First-principles data

Calculations on an O atom (bonded to 2 In, 1 Ga and 1 Zn; to 1 In, 1 Ga and 1 Zn without the defect; 2.86 Å from the defect) at an O vacancy holding two H (charge 0; as two H on metals; the missing O was bonded to 2 Ga and 1 Zn; nearest metals Ga at 1.7 Å, Ga at 1.9 Å, Zn at 3.4 Å, In at 3.9 Å and Ga at 4.1 Å) in amorphous InGaZnO₄ with a low mass density of 5.24 g cm⁻³ with HSE06 on r2SCAN geometries (remark: such values missed their lab check; a learned potential made the glass) yield a quadrupole coupling C_Q of ¹⁷O of 3.50 MHz.